crystal, symmetry, system, method, result
Ti3Nb2Ga3, P63/mcm, (21-30) surface, r2SCAN, γ_surf 2.23 J/m^2
La2Pd4Al3, Cmce, -, r2SCAN, bulk modulus K 101 GPa
K2AgNbS4(0 1 1) surface, No. 70, -, r2SCAN, γ_surf 0.14 J/m^2
Sr6HfO8, No. 225, -, r2SCAN, electronic part of the relative permittivity at the r²SCAN level 3.36
Ce5Sn3, No. 140, -, r2SCAN+rVV10, ρ 7.16 g cm⁻³; ΔE vs. competing phases -27 meV per atom; cohesive energy per atom 4.74 eV/atom; DOS at the Fermi level 0.80 per eV per atom
Hf2TiCo2Si3, No. 63, -, r2SCAN, ρ 8.65 g cm⁻³; ΔE vs. competing phases 23 meV per atom; cohesive energy per atom 5.90 eV/atom; DOS at the Fermi level 0.57 per eV per atom
AgInTeSe, No. 24, neutral Ag vacancy (VAg), r2SCAN+rVV10, vacancy-induced Δμ_tot 0.00 μ_B
Mg2SnSiP4, No. 82, -, r2SCAN+rVV10, bulk modulus K 72 GPa
CdSnTeO6, P312, -, "the study of doping limits (r2SCAN, against HSE06's band edges)", "n-type Fermi-level pinning position below the conduction band edge -0.61 eV; Fermi-level limit for hole doping, measured upward from the top of the valence band 2.12 eV"
CdZn2O3, Cc, (010) surface, "HSE06, as a correction to r2SCAN+rVV10", HSE06 ionization potential 6.56 eV; hybrid-functional (HSE06) electron affinity at the most stable facet 4.83 eV
Co14Ni, No. 136, -, r2SCAN, G 68 GPa; Young's modulus 183 GPa
Pr2ZnBi4(1 1 2) surface, No. 115, -, r2SCAN+rVV10, γ_surf 0.79 J/m^2
Ba2Bi2O5, No. 14, Ag interstitial (Ag_i), "the study of a defect (r2SCAN, against HSE06's band edges)", "defect formation enthalpy at mid-gap E_F under the growth conditions most favourable to the defect 2.10 eV; interstitial incorporation energy of silver from its elemental phase, with the Fermi level at the centre of the band gap 2.10 eV"
AgZn2AlS4, No. 121, -, r2SCAN, ρ 4.01 g cm⁻³; ΔE vs. competing phases 13 meV per atom; cohesive energy per atom 3.59 eV/atom
In2TeO6, P42/mnm, (110) surface, r2SCAN, VBM depth below vacuum 7.48 eV
Ag3SbS4, No. 31, neutral S vacancy (VS), r2SCAN, vacancy-induced Δμ_tot 0.00 μ_B